First-principles data

Crystal; Space group; Case; Method; Strain energy E_s [meV/atom]; Uniaxial stress (+ tensile, − compressive) [GPa]
cubic BaZrO3; Pm-3m; +2.25% uniaxial strain along [001]; PBE; 5.507; 5.176